SnMoSe<sub>3</sub>Te (Pm) was studied in r2SCAN+rVV10, where its formation enthalpy equals -0.23 eV per atom.